{"formula": "InAl3P3As", "sg": "Pmm2", "xc": "PET-OMat-S (machine-learned potential)", "formation energy per atom [eV per atom]": -0.48}
{"formula": "ordered ScSi₁.₅Ge₀.₅", "sg": "R3̄m, rhombohedral", "xc": "AM05", "formation energy per atom [eV per atom]": -0.37}
{"formula": "TaNiAs", "sg": "P6₃/mmc, hexagonal", "xc": "PET-OMat-S (machine-learned potential)", "formation energy per atom [eV per atom]": -0.22}
{"formula": "Cs₂PdH₃Cl", "sg": "Amm2, orthorhombic", "xc": "AM05", "formation energy per atom [eV per atom]": -0.74}